Computed values

Task: estimate the PET-OMat-S (machine-learned potential) result for ordered Sn1.5GeSi0.5N4 (space group R3m) (ε_[1-100] = +1%, uniaxial).
Answer: E(ε) − E(0) 1.168 meV per atom and uniaxial stress (tension positive) 3.241 GPa

Task: estimate the rSCAN result for double perovskite Cs2NaYBr6 (-0.8% equibiaxial strain in (001)).
Answer: E(ε) − E(0) 0.669 meV per atom and average in-plane stress (σxx + σyy)/2 (tensile > 0) -0.345 GPa

Q: What does GFN1-xTB (tight binding) give for ordered Ge0.75Si0.25 (space group P2_1/m) (+1% equibiaxial strain in (001))?
A: The E(ε) − E(0) is 2.046 meV per atom and the average in-plane stress (σxx + σyy)/2 (tensile > 0) is 1.371 GPa.

Q: What does SevenNet-l3i5 (machine-learned potential) give for Hf2Ti2Al3 (space group P6/mmm) (-1.5% uniaxial strain along [1-100])?
A: The E(ε) − E(0) is 1.992 meV per atom and the uniaxial stress (tension positive) is -2.360 GPa.